WC gives Cs4TeSeS4 (Cm) (remark: doubtful: it includes the strain energy of another functional's geometry) an energy of formation of -0.85 eV per atom.